Crystal	Space group	Theory	Result
ScTi3N4	Cmmm	DFT (PBEsol)	D(E) averaged from about 0.2 eV below to about 0.2 eV above EF 0.372 states/eV per atom
B2 AuCd	Pm-3m	DFT (PBEsol)	D(E) averaged from about 0.2 eV below to about 0.2 eV above EF 0.241 states/eV per atom; Fermi velocity averaged over the Fermi surface 15.14 10⁵ m/s